Simulation summary

| formula | symmetry | case | method | remark | net magnetic moment μ [μB per atom] |
|---|---|---|---|---|---|
| LuTbFe4 | F-43m | - | GGA-PBEsol | - | 0.06 |
| Sr2HfMnO6 | P4/mmm | on the lattice of Sr2HfTiO6 | GGA-PBE | - | 0.31 |
| Cr₂WMoN₄ | #25 | biaxially strained by +1.5% in the (001) plane | GGA-PBEsol | - | 0.26 |
| Fe₂Se₃O₉ | #176 | - | mBJ | not the ground state | 0.71 |